Computed values

With MACE-MPA-0+D3(BJ) (machine-learned potential), we obtain for ordered CuIn0.5Ga0.5O2 in P-3m1 (biaxially strained by -1.2% in the (0001) plane) (remark: without LO-TO splitting) a highest zone-center phonon frequency of 681 cm⁻¹.
Calculations on ZrAg in Pm-3m with r2SCAN yield a formation energy of 0.1 eV per atom.
With PBE, we obtain for a two-dimensional crystal of CdBr2 (in-plane εxx = εyy = +0.75%) an electron affinity of 4.1 eV.
Calculations on ordered W0.5Mo0.5SeTe in P-6m2 (biaxially strained by +1.2% in the (0001) plane) with LDA yield a volume of 22 Å³ per atom.
With HSE06@PBE, we obtain for ordered Ba0.5Sr0.5ZrO3 in Pmm2 (uniaxially strained by +2.4% along [001]) a calculated band gap of 5.3 eV.
With PET-OMat-S (machine-learned potential), we obtain for Zr5TiN6 in Pmmm a shear modulus (Hill average) of 130.1 GPa, a Young's modulus (Hill average) of 330.2 GPa, a Poisson's ratio (Hill average) of 0.269, a longitudinal speed of sound in a polycrystal of 7.713 km/s, a transverse speed of sound in a polycrystal of 4.336 km/s and an elastic Debye temperature of 631.7 K.
Calculations on ScGaAl2P4 in P4/mmm (biaxially strained by +2% in the (001) plane) with r2SCAN yield a strain normal to the (001) plane of -1.272 %.
Calculations on fluorite-type PtAl2 in Fm-3m with PBE yield a density of states within about 0.2 eV of the Fermi level of 0.398 states/eV per atom, a mean Fermi velocity of 9.858 10⁵ m/s, a Drude plasma energy (mean over directions) of 7.875 eV and a resistivity times mean free path, ρλ (mean over directions) of 8.361 10⁻¹⁶ Ω m².
With PET-OMat-S (machine-learned potential), we obtain for HfW2VO8 in P-4m2 (remark: doubtful: it relaxed to a cell whose proportions differ from the given one's by over 8%) an elastic constant C11 of 110.6 GPa, an elastic constant C12 of 378.9 GPa, an elastic constant C13 of 113.1 GPa, an elastic constant C33 of 196.1 GPa and an elastic constant C44 of 28.30 GPa.
Calculations on PbSiGe2 in P3m1 (at p = 4.5 GPa) with PBEsol yield a volume of 25 Å³ per atom.
Calculations on In2AlN3 in P3m1 with PBE yield a density of 5.821 g/cm³, a mean distance to the nearest neighbour of 2.034 Å, a lattice constant a of 3.411 Å, a lattice constant c of 16.91 Å and a mean distance from the N site to its 4 nearest neighbours of 2.100 Å.
With PBE, we obtain for CdI2-type PtSe2 (+1.5% (0001) biaxial strain, out-of-plane dimension fixed) a density of states within about 0.2 eV of the Fermi level of 0.236 states/eV per atom and a mean Fermi velocity of 4.626 10⁵ m/s.